First-principles data

| compound | space group | theory | remark | result |
|---|---|---|---|---|
| BePbN2 | I-42d, #122 | HLE16 | - | directional harmonic mean hole mass ⟨1/m_h*⟩⁻¹ 0.320 m_0 |
| K3InNb2O8 | P-3m1 | AM05 | - | directional harmonic mean hole mass ⟨1/m_h*⟩⁻¹ 2.507 m_0 |
| La2CF2 | P-3m1, #164 | r2SCAN+SOC | doubtful | directional harmonic mean hole mass ⟨1/m_h*⟩⁻¹ 2.708 m_0 |
| Mg2SiGeAs4 | I-4, #82 | SG4 | - | directional harmonic mean hole mass ⟨1/m_h*⟩⁻¹ 0.199 m_0; G_H 24.15 GPa; VRH Young's modulus 63.92 GPa; elastic modulus C11 93.68 GPa; elastic modulus C12 46.23 GPa |
| MgHg3S4 | P3m1, #156 | DFT-r2SCAN | - | directional harmonic mean hole mass ⟨1/m_h*⟩⁻¹ 0.185 m_0 |
| Li2CuVS3Se | Cm, #8 | AM05 | doubtful | directional harmonic mean hole mass ⟨1/m_h*⟩⁻¹ 1.600 m_0 |
| Al2SiTe | I-42d, #122 | TM | - | directional harmonic mean hole mass ⟨1/m_h*⟩⁻¹ 0.275 m_0 |
| KLi2As | R-3m | DFT-PBEsol | - | directional harmonic mean hole mass ⟨1/m_h*⟩⁻¹ 0.306 m_0; G_H 15.87 GPa; VRH Young's modulus 38.05 GPa; elastic modulus C11 77.32 GPa; elastic modulus C12 11.06 GPa |
| Ca2MgH6 | P-3m1, #164 | SCAN | - | directional harmonic mean hole mass ⟨1/m_h*⟩⁻¹ 0.420 m_0 |
| Ba3SrTaNbSe9 | P3m1, #156 | SCAN | - | directional harmonic mean hole mass ⟨1/m_h*⟩⁻¹ 0.629 m_0 |
| Mg2Be3S2Se3 | R3m, #160 | DFT-r2SCAN | - | directional harmonic mean hole mass ⟨1/m_h*⟩⁻¹ 0.680 m_0 |
| MgBeSn2P2As2 | P1, #1 | TASK | - | directional harmonic mean hole mass ⟨1/m_h*⟩⁻¹ 0.264 m_0 |
| MgZn2In2O6 | R3m | DFT-PBEsol | - | directional harmonic mean hole mass ⟨1/m_h*⟩⁻¹ 1.534 m_0; G_H 46.06 GPa; VRH Young's modulus 124.4 GPa; elastic modulus C11 217.8 GPa; elastic modulus C12 139.7 GPa |
| BaCu2GeS3Se | P1, #1 | DFT-r2SCAN | - | directional harmonic mean hole mass ⟨1/m_h*⟩⁻¹ 0.859 m_0 |
| TiSn2S3Se3 | P3m1, #156 | r2SCAN+D3(BJ) | - | directional harmonic mean hole mass ⟨1/m_h*⟩⁻¹ 0.220 m_0 |
| Li2CaMgBr4Cl2 | P1, #1 | r2SCAN+D3(BJ) | doubtful | directional harmonic mean hole mass ⟨1/m_h*⟩⁻¹ 1.929 m_0 |
| Al3InSi2S2 | C2, #5 | DFT (LDA) | doubtful | directional harmonic mean hole mass ⟨1/m_h*⟩⁻¹ 0.627 m_0 |
| Zn3SeTe2 | I-4m2, #119 | DFT-PBEsol | - | directional harmonic mean hole mass ⟨1/m_h*⟩⁻¹ 0.189 m_0; G_H 25.15 GPa; VRH Young's modulus 65.41 GPa; elastic modulus C11 95.13 GPa; elastic modulus C12 26.18 GPa |
| MgAg2SnS4 | I-42m, #121 | AM05 | - | directional harmonic mean hole mass ⟨1/m_h*⟩⁻¹ 0.357 m_0 |
| TlSnGaF6 | P3, #143 | DFT-r2SCAN | doubtful | directional harmonic mean hole mass ⟨1/m_h*⟩⁻¹ 2.279 m_0 |
| CrSbF6 | R-3, #148 | DFT-PBEsol | doubtful | directional harmonic mean hole mass ⟨1/m_h*⟩⁻¹ 4.102 m_0 |
| MgZn3STe3 | Pmm2 | MS0 | doubtful | directional harmonic mean hole mass ⟨1/m_h*⟩⁻¹ 0.377 m_0 |
| Ca2AlGaSb2O10 | C2, #5 | DFT-PBEsol | - | directional harmonic mean hole mass ⟨1/m_h*⟩⁻¹ 2.114 m_0 |
| Pb2CrSbO6 | C2/m, #12 | HISS | doubtful | directional harmonic mean hole mass ⟨1/m_h*⟩⁻¹ 0.720 m_0 |
| Cd2Zn2SeS3 | C2, #5 | r2SCAN+D3(BJ) | - | directional harmonic mean hole mass ⟨1/m_h*⟩⁻¹ 0.346 m_0 |
| NaLiAg2HfS4 | P-42m, #111 | r2SCAN+D3(BJ) | doubtful | directional harmonic mean hole mass ⟨1/m_h*⟩⁻¹ 0.927 m_0 |
| Li3LuBr6 | R3, #146 | DFT-PBEsol | - | directional harmonic mean hole mass ⟨1/m_h*⟩⁻¹ 0.886 m_0; G_H 12.19 GPa; VRH Young's modulus 31.36 GPa; elastic modulus C11 39.83 GPa; elastic modulus C12 15.97 GPa |
| InAl4As3P2 | Imm2, #44 | DFT-PBEsol | - | directional harmonic mean hole mass ⟨1/m_h*⟩⁻¹ 0.269 m_0; G_H 38.27 GPa; VRH Young's modulus 97.98 GPa; Poisson's ratio (Hill) 0.280; empirically estimated Vickers hardness 5.779 GPa |
| Ca4AsPO | I4mm | vdW-DF | - | directional harmonic mean hole mass ⟨1/m_h*⟩⁻¹ 0.401 m_0 |
| Ga4SiGeS2 | I-4, #82 | DFT-PBEsol | doubtful | directional harmonic mean hole mass ⟨1/m_h*⟩⁻¹ 0.285 m_0 |
| BaSrAu4O4 | I-4m2, #119 | r2SCAN+D3(BJ)-ATM | - | directional harmonic mean hole mass ⟨1/m_h*⟩⁻¹ 0.396 m_0; largest normal-mode wavenumber at the simulation cell's Brillouin-zone center 549.6 1/cm |
| AuAlS2 | I-42d | PBEsol+D3 | - | directional harmonic mean hole mass ⟨1/m_h*⟩⁻¹ 0.556 m_0; largest normal-mode wavenumber at the simulation cell's Brillouin-zone center 470.3 1/cm |